| formula | space group | method | remark | heat of formation [eV per atom] |
|---|---|---|---|---|
| WRu2Cu | Cmcm | DFT-HSE06 | - | 0.1 |
| ordered Sr2.5Ca0.5Ag2Zn | C2/m | SOGGA | doubtful: it includes the strain energy of another functional's geometry | -0.1 |
| NiRuLaCa | Amm2 | PET-OMat-S (machine-learned potential) | - | -0.1 |
| Ta2AgLiO6 | R3 | r2SCAN+D3(BJ)-ATM | - | -2.6 |
| InZr3N | Pm-3m | r2SCAN+rVV10 | - | -1.0 |
| Pd3Pt4Si | I4/mmm | SevenNet-0 (machine-learned potential) | - | -0.2 |
| AlNaP2Se6 | C2 | rVV10 | - | -0.5 |
| CuPdCs2Cl6 | I4/mmm | DFT-HSE06 | - | -1.2 |
| HfTi2C | P63/mmc | PET-OMAD-S (machine-learned potential) | - | -0.5 |
| ordered In0.5Al2.5P2Bi | P3m1 | DFT-PBEsol | - | -0.2 |
| Ni2AuSr2 | Immm | AM05 | - | -0.2 |
| ordered Hf0.75Ti0.25NBr | Pm | rVV10 | - | -1.7 |
| Ba2PtCuSb2 | P-6m2 | DFT-PBEsol | - | -0.8 |
| Ti2SnCaO6 | Amm2 | WC | - | -2.9 |
| NiRu2Sc3 | P4/mmm | DFT-r2SCAN | - | -0.6 |
| ordered Rb2Se0.5Te0.5 | R-3m | DFT (LDA) | - | -1.2 |
| CuAg | I41/amd | DFT-HSE06 | doubtful: it includes the strain energy of another functional's geometry | 0.1 |
| In2SSe2 | Cc | DFT (LDA) | - | -0.5 |
| SnZnPdSc | F-43m | PET-MAD-S 1.6 (machine-learned potential) | - | -0.6 |
| GaInCdSiO6 | R3 | MACE-MPA-0 (machine-learned potential) | - | -2.0 |
| HfSn2GeP4 | Cm | PET-MAD-S 1.6 (machine-learned potential) | - | -0.1 |
| Pt3NiCa2 | R-3m | AM05 | - | -0.8 |
| PtRh2Sc3 | P4/mmm | DFT-HSE06 | doubtful: it includes the strain energy of another functional's geometry | -1.3 |
| ordered Cs0.5K0.5InCl3 | R3 | MS0 | - | -1.5 |
| K2GeCl6 | I4/m | PET-MAD-S 1.6 (machine-learned potential) | - | -1.6 |
| Cs3Fr2HBr4 | Cm | DFT-r2SCAN | - | -1.7 |
| Li6S2Se | I4/mmm | DFT-r2SCAN | - | -1.5 |
| ZnCsAs | C2/m | DFT (LDA) | doubtful: it includes the strain energy of another functional's geometry | -0.4 |
| ordered Hf0.5Ti0.5GeC2 | P3m1 | MS0 | - | 0.2 |
| ordered HgSe0.75Te0.25 | R-3m | r2SCAN+rVV10 | - | -0.1 |
| SnAg2CdTe4 | I-42m | TM | doubtful: it includes the strain energy of another functional's geometry | -0.1 |
| Cr2Ti | Fd-3m | DFT-PBEsol | - | -0.1 |